Computed values

Formula; Space group; Method; Result
Cu4NiPt2; P1; r2SCAN; "plasma energy 3.14 eV; Fermi-surface rms average of vF 2.83 ×10⁵ m/s; ρ0λ product 18.1 ×10⁻¹⁶ Ω m²; minimum plasma frequency 2.87 eV; Drude plasma energy (maximum over directions) 3.39 eV; figure of merit ρλ along the optimal transport axis 15.0 ×10⁻¹⁶ Ω m²"
Zr3Co4As4; Pm; r2SCAN; "Zr 4d partial density of states at the Fermi level per eV per Zr atom 0.38; Co 3d partial density of states at the Fermi level per eV per Co atom 0.60; As 4s partial density of states at the Fermi level per eV per As atom 0.008; As 4p partial density of states at the Fermi level per eV per As atom 0.079"